Computed values

HSE06+D3(BJ) predicts that Bi3SbTe6 [Cm, monoclinic] (remark: doubtful: it includes the strain energy of another functional's geometry) has a mixing enthalpy with respect to R3m Bi2Te3 and R3m Sb2Te3 of 1.026 meV/atom.